Calculations on NaVSeS (P6̄m2) with PET-OMAD-S+D3(BJ) (machine-learned potential) yield a shear modulus (Hill average) of 52.70 GPa, a Young's modulus (Hill average) of 129.5 GPa, an elastic constant C11 of 154.1 GPa, an elastic constant C12 of 48.23 GPa, an elastic constant C13 of 40.36 GPa and an elastic constant C33 of 151.2 GPa. Calculations on Ta2Hf2CN3 (P-6m2) with PET-OMAD-S (machine-learned potential) yield a shear modulus (Hill average) of 154.5 GPa, a Young's modulus (Hill average) of 392.0 GPa, an elastic constant C11 of 447.2 GPa, an elastic constant C12 of 149.0 GPa, an elastic constant C13 of 219.8 GPa and an elastic constant C33 of 484.2 GPa. Calculations on SnGe₂S₃ (Cm) with DFT (PBEsol) (remark: doubtful: it relaxed to a cell whose proportions differ from the given one's by over 8%) yield a shear modulus (Hill average) of 24.12 GPa, a Young's modulus (Hill average) of 60.91 GPa, a Poisson's ratio (Hill average) of 0.263, a longitudinal speed of sound in a polycrystal of 4.026 km/s and a transverse speed of sound in a polycrystal of 2.284 km/s. With PBEsol+D3, we obtain for rhombohedral CsGeCl3 (R3m) (on the lattice of CsGeBr3) a shear modulus (Hill average) of 8.77 GPa, a Young's modulus (Hill average) of 20.02 GPa, an elastic constant C11 of 19.74 GPa, an elastic constant C12 of 2.40 GPa and an elastic constant C13 of 5.21 GPa.